Computed values

gas-phase dissociative electron attachment e⁻ + TiCl3(NMe2) → TiCl2(NMe2)⁻ + Cl by CCSD(T)//ωB97X-D3(BJ) (remark: not checked against measurements; some of this molecule's thresholds have a large triples correction) -> thermochemical threshold energy at 0 K 3.23 eV
gas-phase dissociative ionization e⁻ + Ru(CO)3(NCMe) → Ru(CO)2(NCMe)⁺ (rearranged) + CO + 2 e⁻, NCMe: acetonitrile by B2GP-PLYP-D3(BJ)//ωB97X-D3(BJ) (remark: not checked against measurements) -> thermochemical threshold energy at 0 K 8.52 eV
gas-phase dissociative electron attachment e⁻ + Cr(CO)5(CNMe) → Cr(CO)5⁻ + CNMe, CNMe: methyl isocyanide by B2GP-PLYP-D3(BJ)//ωB97X-D3(BJ) (remark: not checked against measurements; spin-contaminated) -> thermochemical threshold energy at 0 K 0.49 eV
the gas-phase dissociative ionization e⁻ + Mg(NMe2) → Mg + NMe2⁺ (rearranged) + 2 e⁻ by r2SCAN-D4//ωB97X-D3(BJ) (remark: not checked against measurements) -> thermochemical threshold energy at 0 K 7.33 eV